Simulation summary

bare β-Si3N4(10-10), recoil ejection of N from the surface, outward normal impulse on an outermost nitrogen atom bound to the surface via 2 silicon neighbors, recoil energy 10.2 eV, one trajectory in a 1.32 nm² simulation cell at 0 K by r2SCAN molecular dynamics → outward normal displacement of N at t = 60.62 fs 3.52 Å
bare TiN(100), recoil ejection of N from the surface, kick 50° from the outward normal at a random open azimuth to the N atom, which has 5 N-Ti bonds to the surface and is outermost, 0.71 nm² cell at 0 K, one trajectory after a recoil of 12.61 eV by r2SCAN molecular dynamics → outward normal displacement of N at t = 6.34 fs 0.53 Å, outward normal displacement of N at t = 12.65 fs 1.04 Å, outward normal displacement of N at t = 18.67 fs 1.51 Å, outward normal displacement of N at t = 26.6 fs 2.02 Å, outward normal displacement of N at t = 37.5 fs 2.52 Å, outward normal displacement of N at t = 51.65 fs 3.02 Å